1. W3MoSi2C6 [P3m1]: HSE formation energy per atom 0.44 eV atom⁻¹
2. Al4GaNPAs3 [Cm]: GW (G0W0@HSE06) computed band-gap energy 1.68 eV
3. zinc tungsten oxide [P2/c], +1.2% uniaxial strain along [001]: r²SCAN (remark: without LO-TO splitting) highest phonon wavenumber at q = 0 (without LO–TO splitting) 900 cm^-1 [experimental value: unstrained ZnWO4 (wolframite, P2/c): highest zone-centre phonon = 906.9 cm⁻¹ (298 K, highest Raman-active mode, Ag; infrared modes not listed, Raman spectroscopy)]
4. Rh3Ru [Pmmm]: BEEF-vdW N(E) within ~0.2 eV of EF 1.290 states/eV per atom
5. AlYCO [R-3m]: HSEsol computed band-gap energy 1.26 eV
6. ZnHgYLa [F-43m]: HSE cell volume per atom 26.8 A^3/atom
7. Ga4PBi3 [R3m]: HSE N(E) within ~0.2 eV of EF 0.065 states/eV per atom
8. LiNbO3-type zinc metagermanate, +2% uniaxial strain along [11-20]: r²SCAN cell volume per atom 9.6 A^3/atom